DFT results

tetragonal Sr₂NiSO₆ [I4/m, tetragonal] by PBEsol -> atomic volume 10.6 Å3/atom
tetragonal MnPt₆In intermetallic [P4/mmm, tetragonal], shear strain of +3.6% between the [110] and [001] directions by PBEsol -> near-Fermi-level density of states (DOS, window half-width ≈ 0.2 eV) 0.759 states/eV per atom, near-EF spin polarization 15.07 %, maximum spin magnetic moment on a single atom 3.617 Bohr magnetons, strain-induced change in total energy 5.735 meV/atom, shearing stress 3.373 GPa